formula; space group; case; method; remark; result
YCuW2O8; P-1; cobalt-on-copper substitution; r²SCAN with HSE06 band edges; further charges may be stable; "(+1/0) defect level above the top of the valence band 1.46 eV; (+1/0) defect level below the bottom of the conduction band 0.91 eV"
YCrxMn1−xO3 (x = 0.25); Pnma; configurationally random alloy; r²SCAN+U; -; V/N 11.2 Å3/atom
SnS2; Fd-3m; aluminum-on-tin substitution; r²SCAN with HSE06 band edges; -; "(0/−1) defect level above the top of the valence band 0.71 eV; (0/−1) defect level below the bottom of the conduction band 1.36 eV"
ScIn(BO3)2; R-3; Mg on Sc's site; r²SCAN with HSE06 band edges; further charges may be stable; "(0/−1) defect level above the top of the valence band 1.27 eV; (0/−1) defect level below the bottom of the conduction band 4.71 eV"
MoF3(0001); R-3c; terminated by half a layer of Mo, with 3 F beneath; r²SCAN+U; -; E_surf 1.27 J/m²
zinc-blende ZnS; -; interstitial lithium diffusion, 1+ charge state; RPA+ on HSE06's orbitals; this method missed its lab check; E_mig for diffusion in three dimensions 0.62 eV
ordered Hg0.5Zn0.5Te; I-42d; paired Hg-on-Zn and Zn-on-Hg antisites, charge: 0; r²SCAN+rVV10; -; swap energy ΔE_swap for two nearby atoms 0.11 eV
Ba2Sn3O8; C2/m; -; r²SCAN with HSE06 band edges; -; "p-type limit of EF − EV 0.96 eV; n-type Fermi-level limit below the conduction band edge -0.49 eV"
(VxGa1−x)2O3 (x = 0.125); R-3c; configurationally random alloy; r²SCAN+U; -; "mixing enthalpy 8.8 meV atom⁻¹; interaction parameter of mixing Ω_mix 0.201 eV per shared site; ρ_calc 6.24 g cm⁻³; unit-cell volume increase over the Vegard value 0.2 %"
Ti5Si3B(10-11); P63/mcm; terminated by half a layer of Ti2B, with TiSi beneath; r²SCAN; -; "perpendicular relaxation of the outermost titanium atoms away from the slab's central plane -0.18 angstrom; perpendicular relaxation of the outermost boron atoms away from the slab's central plane -0.35 angstrom"
Cu2O; Pn-3m; Mg on Cu's site next to Zn on Cu's site; HSE; "the host may rearrange around Mg_Cu–Zn_Cu(0); the host may rearrange around Mg_Cu–Zn_Cu(-1); at or just beyond a band edge in HSE06"; "(0/−1) defect level above the top of the valence band 2.09 eV; (0/−1) defect level below the bottom of the conduction band -0.06 eV"
hexagonal La2O3; P-3m1; Sr on La's site next to interstitial H; PBE0; the host may rearrange around Sr_La–H_i(+1); (+1/0) defect level above the top of the valence band 0.97 eV